Calculations on cubic manganese cobalt carbide (MnCo3C) (Pm-3m) with r2SCAN yield a net magnetic moment of 1.54 μB per atom.
Calculations on LiY2MoO6 (P21/c) with r²SCAN+U yield a net magnetic moment of 0.00 μB per atom.